- hexagonal intermetallic ScAg₃Al₂ in No. 194, neutral carbon at an interstitial site (Cᵢ), 36-atom host supercell, chemical potentials taken from the elemental phases: r2SCAN meta-GGA ΔE_f 0.4 eV
- tetragonal ordered Zr₀.₅Ti₀.₅Pd₇ in No. 123, neutral antisite titanium on the palladium sublattice (TiPd) (site 3 of 5), 32-atom host supercell, chemical potentials taken from the elemental phases: MACE-MPA-0 (machine-learned potential) ΔE_f -2.2 eV